Simulation summary

BaLa2O4 [Pnma], neutral Ba vacancy, Ba-rich by r2SCAN meta-GGA -> formation energy 7.51 eV
(010)-oriented Al$_{9}$Mn$_{2}$ surface [P2$_{1}$/c, No. 14], terminated by half a layer of Al over Al, MnAl, Al, Al, Al, MnAl, Al, 2 Al and Al by r2SCAN meta-GGA -> Al surface-atom displacement along the outward normal, referenced to the slab center 0.18 angstrom
alumotantite (aluminum tantalate), N atom occupying an O lattice site (N$_\text{O}$), 8d site (0.23, 0.19, 0.08) by HSE06 hybrid DFT -> trap level E$_{t}$ − E$_{v}$ (3+/2+) 0.97 eV, trap depth E$_{c}$ − E$_{t}$ (3+/2+) 3.98 eV, trap level E$_{t}$ − E$_{v}$ (0/1−) 2.13 eV, trap depth E$_{c}$ − E$_{t}$ (0/1−) 2.83 eV
CaF$_{2}$ (calcium fluoride) [Pnma, No. 62], Gd atom occupying a Ca lattice site (Gd$_\text{Ca}$) by r2SCAN with HSE06 band edges -> unpaired electron count excluding 4f shells at charge +1 0.00, unpaired electron count excluding 4f shells at charge 0 1, unpaired electron count excluding 4f shells at charge -1 0.00, unpaired electron count excluding 4f shells at charge -2 1